Calculated properties

Within PBEsol, a 6-atom rhodium cluster supported on the bare (10-10) surface of wurtzite ZnO (lowest-energy geometry found, no chemical reaction with the support) (remark: the same calculation in r2SCAN+rVV10 missed its lab check; rests on an intact structure that is metastable against reacting with the surface) is found to have a binding energy per atom against isolated adatoms (positive if bound) of 1.88 eV, an energy to detach one atom as an isolated adatom of 2.44 eV, an energy per atom relative to the bulk metal of 2.04 eV, a binding energy per atom against free atoms (positive if bound) of 4.63 eV, an energy to split into adsorbed clusters of 4 and 2 atoms of 3.25 eV and an energy to split into adsorbed clusters of 3 and 3 atoms of 3.17 eV.
Within rev-vdW-DF2, W4 cluster adsorbed on monolayer WSe₂ (lowest-energy geometry found, no chemical reaction with the support) (remark: the same calculation in r2SCAN+rVV10 missed its lab check; rests on an intact structure that is metastable against reacting with the surface) is found to have a binding energy per atom against isolated adatoms (positive if bound) of 3.55 eV, an energy to detach one atom as an isolated adatom of 5.32 eV and an energy to split into adsorbed clusters of 2 and 2 atoms of 5.88 eV.
a cluster of 3 Cu atoms on the bare GaN(10-10) surface (lowest-energy geometry found, no chemical reaction with the support) was studied in PBEsol (remark: the same calculation in r2SCAN+rVV10 missed its lab check), where its binding energy per atom against isolated adatoms (positive if bound) equals 0.64 eV, its energy to detach one atom as an isolated adatom equals 1.08 eV, its energy per atom relative to the bulk metal equals 1.04 eV and its binding energy per atom against free atoms (positive if bound) equals 3.03 eV.
Within r²SCAN+rVV10, Ti_n (n = 2) on O-precovered Ru(0001) (¼ ML O in hcp hollows, 2×2 periodicity) (energetically lowest form found, including reactive binding to the surface) (remark: this method missed its lab check; it reacts with the surface, and a lower structure may well be missing; the slab's magnetism may be an artefact) is found to have a binding energy per atom against isolated adatoms (positive if bound) of 1.04 eV, an energy per atom relative to the bulk metal of -2.46 eV and a binding energy per atom against free atoms (positive if bound) of 7.33 eV.
Within rev-vdW-DF2, cluster of 2 Ni atoms on Si(111) terminated by a single H on each top Si atom (energetically lowest form found, including reactive binding to the surface) (remark: the same calculation in r2SCAN+rVV10 missed its lab check; an atom lies within the surface; includes the cost of raising sunken adatoms to the surface; it reacts with the surface, and a lower structure may well be missing) is found to have a binding energy per atom against isolated adatoms (positive if bound) of -0.18 eV.
Cu5 cluster adsorbed on monolayer MoS₂ (lowest-energy geometry found, no chemical reaction with the support) was studied in PBEsol (remark: the same calculation in r2SCAN+rVV10 missed its lab check), where its binding energy per atom against isolated adatoms (positive if bound) equals 0.72 eV, its energy to detach one atom as an isolated adatom equals 1.14 eV, its energy per atom relative to the bulk metal equals 1.56 eV, its binding energy per atom against free atoms (positive if bound) equals 2.52 eV and its energy to split into adsorbed clusters of 3 and 2 atoms equals 1.63 eV.
Within PBEsol, Rh_n (n = 3) on a fluorinated α-Al₂O₃(0001) slab with 15.3 bridging F per nm² (lowest-energy geometry found, no chemical reaction with the support) (remark: the same calculation in r2SCAN+rVV10 missed its lab check) is found to have a binding energy per atom against isolated adatoms (positive if bound) of 2.65 eV, an energy to detach one atom as an isolated adatom of 4.03 eV, an energy per atom relative to the bulk metal of 4.01 eV and a binding energy per atom against free atoms (positive if bound) of 2.67 eV.
an Au_4 cluster adsorbed on the α-cristobalite SiO₂(101) surface at a coverage of 4.9 single silanols/nm² (lowest-energy geometry found, no chemical reaction with the support) was studied in rev-vdW-DF2 (remark: the same calculation in r2SCAN+rVV10 missed its lab check; may include a change of the surface itself), where its binding energy per atom against isolated adatoms (positive if bound) equals 1.57 eV, its energy to detach one atom as an isolated adatom equals 2.54 eV, its energy per atom relative to the bulk metal equals 1.43 eV, its binding energy per atom against free atoms (positive if bound) equals 1.94 eV and its energy to split into adsorbed clusters of 2 and 2 atoms equals 0.78 eV.
Within r²SCAN+rVV10, a 6-atom Sb cluster on bare monoclinic HfO2(-111) (lowest form found, unreacted with the surface) (remark: this method missed its lab check; a larger cell may hold a lower, longer shape) is found to have a binding energy per atom against isolated adatoms (positive if bound) of 1.34 eV, an energy to detach one atom as an isolated adatom of 2.09 eV, a binding energy per atom against free atoms (positive if bound) of 2.56 eV, an energy to split into adsorbed clusters of 4 and 2 atoms of 1.04 eV and an energy to split into adsorbed clusters of 3 and 3 atoms of 0.80 eV.
Ti(0001)-supported Ta5 cluster (lowest-energy geometry found, no chemical reaction with the support) was studied in r²SCAN+rVV10 (remark: this method missed its lab check; the slab's magnetism may be an artefact), where its binding energy per atom against isolated adatoms (positive if bound) equals 1.16 eV, its energy to detach one atom as an isolated adatom equals 1.29 eV, its energy per atom relative to the bulk metal equals 1.19 eV, its binding energy per atom against free atoms (positive if bound) equals 7.11 eV and its energy to split into adsorbed clusters of 3 and 2 atoms equals 1.81 eV.
Within RPBE, a cluster of 4 Rh atoms on the bare NiAl(110) surface (lowest-energy geometry found, no chemical reaction with the support) (remark: the same calculation in r2SCAN+rVV10 missed its lab check; a larger cell may hold a lower, longer shape) is found to have a binding energy per atom against isolated adatoms (positive if bound) of 0.27 eV, an energy to detach one atom as an isolated adatom of 0.32 eV, an energy per atom relative to the bulk metal of 0.61 eV, a binding energy per atom against free atoms (positive if bound) of 4.38 eV and an energy to split into adsorbed clusters of 2 and 2 atoms of 0.56 eV.
Mo_4 on TiN(111) whose next N layer is fully replaced by NH (lowest-energy geometry found, no chemical reaction with the support) was studied in r²SCAN+rVV10 (remark: this method missed its lab check; rests on an intact structure that is metastable against reacting with the surface; an idealized termination), where its binding energy per atom against isolated adatoms (positive if bound) equals 0.89 eV, its energy to detach one atom as an isolated adatom equals 1.90 eV, its energy per atom relative to the bulk metal equals 2.52 eV, its binding energy per atom against free atoms (positive if bound) equals 3.46 eV and its energy to split into adsorbed clusters of 2 and 2 atoms equals 2.86 eV.
Within r²SCAN+rVV10, Cu(100)-supported Au6 cluster (lowest-energy geometry found, no chemical reaction with the support) (remark: this method missed its lab check; a larger cell may hold a lower, longer shape) is found to have a binding energy per atom against isolated adatoms (positive if bound) of 0.14 eV, an energy to detach one atom as an isolated adatom of 0.15 eV, an energy per atom relative to the bulk metal of -0.09 eV, a binding energy per atom against free atoms (positive if bound) of 3.91 eV, an energy to split into adsorbed clusters of 4 and 2 atoms of 0.23 eV and an energy to split into adsorbed clusters of 3 and 3 atoms of 0.08 eV.
Within RPBE, a cluster of 2 Ir atoms on the bare ZrN(100) surface (lowest-energy geometry found, no chemical reaction with the support) (remark: the same calculation in r2SCAN+rVV10 missed its lab check) is found to have a binding energy per atom against isolated adatoms (positive if bound) of 0.28 eV, an energy to detach one atom as an isolated adatom of 0.57 eV, an energy per atom relative to the bulk metal of 1.42 eV and a binding energy per atom against free atoms (positive if bound) of 5.11 eV.
Within rev-vdW-DF2, Au_4/β-Si₃N₄(0001) (bare surface) (lowest-energy geometry found, no chemical reaction with the support) (remark: the same calculation in r2SCAN+rVV10 missed its lab check; the surface is metastable, as it has a lower form; the flat form isn't level) is found to have a binding energy per atom against isolated adatoms (positive if bound) of 0.59 eV, an energy to detach one atom as an isolated adatom of 0.56 eV, an energy per atom relative to the bulk metal of 0.31 eV, a binding energy per atom against free atoms (positive if bound) of 3.06 eV and an energy to split into adsorbed clusters of 2 and 2 atoms of 0.34 eV.
a 2-atom Ru cluster on bare GaAs(110) (lowest form found, including any reaction with the surface) was studied in HSE06+D3(BJ)//r²SCAN+rVV10 (remark: the same calculation in r2SCAN+rVV10 missed its lab check; an atom lies within the surface; it reacts with the surface, and a lower structure may well be missing), where its binding energy per atom against isolated adatoms (positive if bound) equals 0.39 eV and its binding energy per atom against free atoms (positive if bound) equals 4.19 eV.
a cluster of 4 Cu atoms on Si₀.₅Ge₀.₅(100)-2×1 whose dimer atoms are all singly H-terminated (lowest-energy geometry found, no chemical reaction with the support) was studied in PBEsol (remark: the same calculation in r2SCAN+rVV10 missed its lab check; an atom lies within the surface; includes the cost of raising sunken adatoms to the surface; rests on an intact structure that is metastable against reacting with the surface; the flat form isn't level), where its binding energy per atom against isolated adatoms (positive if bound) equals 0.47 eV and its energy to detach one atom as an isolated adatom equals 0.65 eV.
Within PBEsol, Mo(110)-supported Bi2 cluster (lowest-energy geometry found, no chemical reaction with the support) (remark: the same calculation in r2SCAN+rVV10 missed its lab check) is found to have a binding energy per atom against isolated adatoms (positive if bound) of -0.04 eV, an energy to detach one atom as an isolated adatom of -0.08 eV and a binding energy per atom against free atoms (positive if bound) of 4.60 eV.
Within RPBE, Ir(111)-supported Rh6 cluster (lowest-energy geometry found, no chemical reaction with the support) (remark: the same calculation in r2SCAN+rVV10 missed its lab check; a larger cell may hold a lower, longer shape) is found to have a binding energy per atom against isolated adatoms (positive if bound) of 0.52 eV, an energy to detach one atom as an isolated adatom of 0.89 eV, an energy per atom relative to the bulk metal of 0.49 eV, a binding energy per atom against free atoms (positive if bound) of 4.49 eV, an energy to split into adsorbed clusters of 4 and 2 atoms of 1.28 eV and an energy to split into adsorbed clusters of 3 and 3 atoms of 1.16 eV.
Within r²SCAN+rVV10, a cluster of 4 Ru atoms on the bare RuAl(110) surface (lowest-energy geometry found, no chemical reaction with the support) (remark: this method missed its lab check; the program warned about an electronic state; the slab's magnetism may be an artefact) is found to have a binding energy per atom against isolated adatoms (positive if bound) of 0.47 eV, an energy to detach one atom as an isolated adatom of 1.22 eV, an energy per atom relative to the bulk metal of 1.11 eV, a binding energy per atom against free atoms (positive if bound) of 5.56 eV and an energy to split into adsorbed clusters of 2 and 2 atoms of 1.18 eV.
a 4-atom Ti cluster on bare W-terminated WC(0001) (lowest-energy geometry found, no chemical reaction with the support) was studied in RPBE (remark: the same calculation in r2SCAN+rVV10 missed its lab check), where its binding energy per atom against isolated adatoms (positive if bound) equals 0.34 eV, its energy to detach one atom as an isolated adatom equals 0.40 eV, its energy per atom relative to the bulk metal equals 0.20 eV, its binding energy per atom against free atoms (positive if bound) equals 4.61 eV and its energy to split into adsorbed clusters of 2 and 2 atoms equals 1.00 eV.
a 3-atom Ir cluster on bare C54-TiSi2(001) (energetically lowest form found, including reactive binding to the surface) was studied in RPBE (remark: the same calculation in r2SCAN+rVV10 missed its lab check; may include a change of the surface itself; it reacts with the surface, and a lower structure may well be missing; the thin slab distorts; the surface is metastable, as it has a lower form), where its binding energy per atom against isolated adatoms (positive if bound) equals -0.47 eV, its energy per atom relative to the bulk metal equals -0.54 eV and its binding energy per atom against free atoms (positive if bound) equals 7.07 eV.
Ti_5 on graphene (lowest-energy geometry found, no chemical reaction with the support) was studied in PBEsol (remark: the same calculation in r2SCAN+rVV10 missed its lab check), where its binding energy per atom against isolated adatoms (positive if bound) equals 1.77 eV, its energy to detach one atom as an isolated adatom equals 2.30 eV, its energy per atom relative to the bulk metal equals 1.95 eV, its binding energy per atom against free atoms (positive if bound) equals 3.87 eV and its energy to split into adsorbed clusters of 3 and 2 atoms equals 2.26 eV.
Within RPBE, Sn_6 on clean tetragonal W₂N(001) (β-Mo₂N structure) (lowest-energy geometry found, no chemical reaction with the support) (remark: the same calculation in r2SCAN+rVV10 missed its lab check; the surface is metastable, as it has a lower form) is found to have a binding energy per atom against isolated adatoms (positive if bound) of -0.35 eV, an energy to detach one atom as an isolated adatom of -0.92 eV, a binding energy per atom against free atoms (positive if bound) of 3.57 eV, an energy to split into adsorbed clusters of 4 and 2 atoms of -0.23 eV and an energy to split into adsorbed clusters of 3 and 3 atoms of -0.49 eV.